| crystal | system | theory | remark | result |
|---|---|---|---|---|
| isolated K⁰–Ag⁰ atom pair | lab energies for K on stationary Ag, classical scattering off the repulsive wall of the lowest electronic state found | scalar-relativistic r²SCAN | not checked against measurements | nuclear stopping cross section at 136 eV 217 eV Å²; nuclear stopping cross section at 409 eV 395 eV Å²; nuclear stopping cross section at 1362 eV 716 eV Å²; nuclear stopping cross section at 4087 eV 1060 eV Å² |
| an isolated pair of neutral V and Sb atoms | lowest electronic state found, classical scattering by the repulsive part of the potential, V striking Sb at rest, by laboratory energy | scalar-relativistic r²SCAN | not checked against measurements | nuclear stopping cross section at 142 eV 273 eV Å²; nuclear stopping cross section at 426 eV 499 eV Å²; nuclear stopping cross section at 1418 eV 857 eV Å²; nuclear stopping cross section at 4255 eV 1340 eV Å² |
| isolated Nb⁰–Cd⁰ atom pair | lab energies for Cd on stationary Nb, classical scattering off the repulsive wall of the lowest electronic state found | scalar-relativistic r²SCAN | not checked against measurements | nuclear stopping cross section at 221 eV 556 eV Å²; nuclear stopping cross section at 663 eV 1050 eV Å²; nuclear stopping cross section at 2210 eV 2000 eV Å²; nuclear stopping cross section at 6630 eV 3230 eV Å² |
| isolated Be⁰–Al⁰ atom pair | lab energies for Be on stationary Al, classical scattering off the repulsive wall of the lowest electronic state found | scalar-relativistic r²SCAN | not checked against measurements | nuclear stopping cross section at 133 eV 77.3 eV Å²; nuclear stopping cross section at 400 eV 110 eV Å²; nuclear stopping cross section at 1334 eV 133 eV Å²; nuclear stopping cross section at 4002 eV 125 eV Å² |
| isolated Kr⁰–Cd⁰ atom pair | lab energies for Cd on stationary Kr, classical scattering off the repulsive wall of the lowest electronic state found | scalar-relativistic r²SCAN | not checked against measurements | nuclear stopping cross section at 234 eV 565 eV Å²; nuclear stopping cross section at 702 eV 1060 eV Å²; nuclear stopping cross section at 2341 eV 2000 eV Å²; nuclear stopping cross section at 7024 eV 3120 eV Å² |
| isolated Pt⁰–Au⁰ atom pair | lab energies for Au on stationary Pt, classical scattering off the repulsive wall of the lowest electronic state found | scalar-relativistic r²SCAN | not checked against measurements | nuclear stopping cross section at 201 eV 579 eV Å²; nuclear stopping cross section at 603 eV 1170 eV Å²; nuclear stopping cross section at 2010 eV 2320 eV Å²; nuclear stopping cross section at 6029 eV 4070 eV Å² |
| isolated F⁰–Ta⁰ atom pair | lab energies for Ta on stationary F, classical scattering off the repulsive wall of the lowest electronic state found | scalar-relativistic r²SCAN | not checked against measurements | nuclear stopping cross section at 1052 eV 523 eV Å²; nuclear stopping cross section at 3157 eV 980 eV Å²; nuclear stopping cross section at 10524 eV 1740 eV Å²; nuclear stopping cross section at 31573 eV 2580 eV Å² |
| an isolated pair of neutral Se and La atoms | lowest electronic state found, classical scattering by the repulsive part of the potential, Se striking La at rest, by laboratory energy | scalar-relativistic r²SCAN | not checked against measurements | nuclear stopping cross section at 157 eV 388 eV Å²; nuclear stopping cross section at 471 eV 718 eV Å²; nuclear stopping cross section at 1569 eV 1300 eV Å²; nuclear stopping cross section at 4706 eV 2050 eV Å² |
| an isolated pair of neutral Au and Tl atoms | lowest electronic state found, classical scattering by the repulsive part of the potential, Tl striking Au at rest, by laboratory energy | scalar-relativistic r²SCAN | not checked against measurements | nuclear stopping cross section at 204 eV 630 eV Å²; nuclear stopping cross section at 611 eV 1260 eV Å²; nuclear stopping cross section at 2038 eV 2460 eV Å²; nuclear stopping cross section at 6113 eV 4260 eV Å² |
| isolated Ca⁰–Nb⁰ atom pair | lab energies for Ca on stationary Nb, classical scattering off the repulsive wall of the lowest electronic state found | scalar-relativistic r²SCAN | not checked against measurements | nuclear stopping cross section at 143 eV 244 eV Å²; nuclear stopping cross section at 429 eV 447 eV Å²; nuclear stopping cross section at 1431 eV 781 eV Å²; nuclear stopping cross section at 4294 eV 1140 eV Å² |
| isolated Li⁰–Ar⁰ atom pair | lab energies for Li on stationary Ar, classical scattering off the repulsive wall of the lowest electronic state found | scalar-relativistic r²SCAN | not checked against measurements | nuclear stopping cross section at 117 eV 49.9 eV Å²; nuclear stopping cross section at 352 eV 65.5 eV Å²; nuclear stopping cross section at 1174 eV 81.0 eV Å²; nuclear stopping cross section at 3521 eV 77.3 eV Å² |
| isolated K⁰–Ni⁰ atom pair | lab energies for Ni on stationary K, classical scattering off the repulsive wall of the lowest electronic state found | scalar-relativistic r²SCAN | not checked against measurements | nuclear stopping cross section at 250 eV 363 eV Å²; nuclear stopping cross section at 750 eV 657 eV Å²; nuclear stopping cross section at 2501 eV 1180 eV Å²; nuclear stopping cross section at 7504 eV 1730 eV Å² |